{"compound": "aminated monoclinic HfO2(001), with 3.8 bridging NH2 and 3.8 bridging OH per nm²", "system": "O atom (in C6O6W; bonded to C, and to 2 Hf of the surface) of reacted W(CO)6 (turned into C6H2NO6W (with NH2 from the slab, on Hf)), coverage 0.95 per nm²", "method": "r2SCAN ΔSCF on r2SCAN+rVV10 geometries", "remark": "its lab check passed, but had no case like this; the surface is metastable, as it has a lower form; other products may be lower", "binding energy Eb of the oxygen 1s level with respect to the vacuum level of the surface without adsorbates (calibrated to one measured line) [eV]": 536.34, "O 1s core-level shift with respect to the substrate line [eV]": 1.63, "O 1s core-level shift excluding final-state screening, relative to the same line of the substrate [eV]": 1.09, "final-state (screening) contribution to the O 1s binding energy shift from the substrate line [eV]": 0.54}
{"compound": "α-cristobalite SiO2(101) with 4.9 single silanols per nm²", "system": "band of the O-H stretch of OH bonded to Ge (one mode per cell) at the reacting site before the step Ge-O-H* + Hf(NMe2)4 → Ge-O-Hf(NMe2)3* + HNMe2 (earlier: GeCl4 binds at O-H and loses Cl as HCl, then H2O replaces the grafted group's Cl with OH, releasing HCl (three times)), 1.6 nm² cell", "method": "r2SCAN+rVV10", "mean length of the bonds involved in the stretch [Å]": 0.963, "Cartesian interatomic force constant along the bond [eV/Å²]": 49.7}